{"compound": "Sc3InO", "space_group": "Pm-3m", "system": "(100) surface", "method": "r²SCAN", "remark": "on the Sc2O side of (100), with the saddle 3.42 eV below the gas", "dissociative adsorption barrier of gas-phase N₂ (r2SCAN) [eV]": 0.00}
{"compound": "CuMoTi₂", "space_group": "P4/mmm", "method": "r²SCAN", "volume [Å^3/atom]": 15.1}
{"compound": "211 MAX phase AlHf₂C", "method": "PBEsol", "bulk modulus K [GPa]": 144}
{"compound": "SnAuZnCuS₄", "space_group": "I4̄", "method": "r2SCAN+rVV10", "D_calc [g/cm3]": 5.71, "ΔE vs. competing phases [meV/atom]": 93, "atomisation energy per atom [eV/atom]": 3.61}
{"compound": "inverse perovskite InTi₃N", "method": "r2SCAN+rVV10", "modulus of rigidity (G) [GPa]": 66, "elastic modulus [GPa]": 174}
{"compound": "Al₄CoFe₃", "space_group": "I4/mmm", "method": "r²SCAN", "calculated bandgap [eV]": 0.00}
{"compound": "BaNa₅I₇", "space_group": "Cmcm", "method": "HSE06", "calculated bandgap [eV]": 4.36}
{"compound": "Ga₃NiZr₂(201̄) surface", "space_group": "Cm", "method": "RPBE", "E_ads(H) from RPBE [eV]": -0.34}